First-principles data

crystal & system & theory & remark & result \\
\hline
water-mediated scission of the Si-Si σ bond in SiH3-SiH3 in the aqueous phase (silicon cluster model) & no further explicit waters, etchant at 1 mol/L, direct path with no adduct & ωB97M-V/C-PCM//B3LYP-D4 & this method missed its lab check & Gibbs energy of the transition state relative to the separated reactants (Si-O forming, Si-Si breaking and H transfer, 25 °C) 177.0 kJ mol⁻¹; Gibbs free energy change from the separated reactants to the product complex at 25 °C -62.8 kJ mol⁻¹ \\
Hf-O bond scission of HfF3-OSi(OH)3 by water in aqueous solution, as a cluster model of Hf silicate & 3 further explicit waters, in pure water, hydrolysis & ωB97M-V/C-PCM//B3LYP-D4 & this method missed its lab check; includes the metal's uptake of water; the metal may hold too few waters; forms with a further bridge, which can be much lower, were left out & relative Gibbs free energy of the Hf–O cleavage TS at 25 °C (separated reactants = 0) -69.9 kJ mol⁻¹ \\